Calculated properties

At the r2SCAN meta-GGA level, Ag3Au2InSn2 (Pm, No. 6) (uniaxially strained by -2.4% along [001]) shows a V/N of 20.6 Å³ per atom. According to PET-OMAD-S (machine-learned potential), ZnSiN2 (zinc silicon nitride) (P3m1, No. 156) has a bulk modulus K of 182 GPa.